With r2SCAN+rVV10, we obtain for C12H16AgBF4N4O2 (P-4, no. 81) an average QTAIM charge of Ag of 0.75 e, an average QTAIM charge of B of 2.52 e, an average QTAIM charge of C of 0.55 e, an average QTAIM charge of O of -1.13 e, an average QTAIM charge of N of -1.36 e and an average QTAIM charge of H of 0.09 e. Calculations on Pt5MnSb (P4/mmm, no. 123) with r²SCAN yield an average QTAIM charge of Mn of 1.15 e, an average QTAIM charge of Pt of -0.42 e and an average QTAIM charge of Sb of 0.94 e. With r2SCAN+rVV10, we obtain for CrSeS (P-3m1) an average QTAIM charge of Cr of 1.22 e, an average QTAIM charge of Se of -0.53 e and an average QTAIM charge of S of -0.69 e. With r²SCAN, we obtain for Ni9Cr2Ti (P4/mmm, no. 123) an average QTAIM charge of Ti of 1.45 e, an average QTAIM charge of Cr of 0.84 e and an average QTAIM charge of Ni of -0.35 e. Calculations on SnCdLi2 (Fm-3m, no. 225) with r²SCAN yield an average QTAIM charge of Li of 0.85 e, an average QTAIM charge of Cd of -0.45 e and an average QTAIM charge of Sn of -1.25 e. With r²SCAN, we obtain for GaCuSrF6 (C2, no. 5) an average QTAIM charge of Sr of 1.76 e, an average QTAIM charge of Cu of 0.82 e, an average QTAIM charge of Ga of 2.20 e and an average QTAIM charge of F of -0.80 e. With r2SCAN+rVV10, we obtain for CuYTe2 (P3m1, no. 156) an average QTAIM charge of Y of 1.82 e, an average QTAIM charge of Cu of 0.21 e and an average QTAIM charge of Te of -1.01 e. Calculations on Pd3MgB (P4/mbm, no. 127) with r²SCAN yield an average QTAIM charge of Mg of 1.60 e, an average QTAIM charge of Pd of -0.58 e and an average QTAIM charge of B of 0.13 e.